First-principles data

At the PBEsol level, a neutral Rb-site vacancy in tetragonal RbCu$_4$S$_3$ (#123) (32-atom cell) shows a mean outward shift of the defect site's first shell of neighbours of 0.000 Å and a largest shift of a host atom of 0.036 Å.

According to revPBE, TaMnSi (P31m) has a density of states within about 0.4 eV of the Fermi level of 0.661 states/eV per atom, a spin polarisation near the Fermi level of 20.64 % and a largest spin moment on one atom of 0.707 μB.